First-principles data

When a S-on-O substitution (SO) in InGaZnO4 [No. 10] (cation-ordered structure, O site coordinated by 1 Ga + 3 In, average distance 2.15 Å, total magnetic moment 1 μB for q = +5 and 0 μB for q = +4, metastable configuration for q = +4) is calculated with HSE06 (remark: it has rearranged away from the named sites; one charge is never the lowest (negative U); an unsure charge correction; such values missed their lab check), the PL FWHM (0 K, electron capture, initial charge +5) is 0.63 eV. When H interstitial in 1:4:1 (In:Ga:Zn) amorphous In-Ga-Zn oxide (S2 (174-atom structural model)) is calculated with HSE06 + transition-state theory with r2SCAN prefactors (remark: a learned potential made the glass; the activation energy is too high, to judge by measurements), the log₁₀ D_q (cm² s⁻¹), q = +1, at 100 °C is -19.7, the log₁₀ D_q (cm² s⁻¹), q = +1, at 200 °C is -15.9, the log₁₀ D_q (cm² s⁻¹), q = +1, at 300 °C is -13.4 and the log₁₀ D_q (cm² s⁻¹), q = +1, at 400 °C is -11.7. When ZrO2:Ti (6.25 cat%) in the monoclinic P21/c phase (epitaxially strained to the (001) plane of the polar phase at -3% biaxial strain, in its own lowest-energy orientation, single Zr30Ti2O64 SQS) is calculated with r2SCAN+rVV10 (remark: not checked against measurements), the ΔE vs. polar Pca21 film is -32.7 meV per formula unit. We ran r2SCAN on the vacancy-H pair (V_O–H_i) in ferroelectric orthorhombic HfO2 (charge +1, at a 3-fold site of O, C1 symmetry, atom: the defect's H, with 3 Hf and 2 O as neighbours) (remark: the H fills the vacancy) and found that its highest local vibrational mode (LVM) frequency with only this atom allowed to move is 1298 cm-1, its Einstein wavenumber along the intermediate principal axis (all other atoms fixed) is 959 cm-1 and its Einstein-oscillator wavenumber ν̃_E for one atom vibrating along its axis of smallest force constant in an otherwise rigid lattice is 794 cm-1.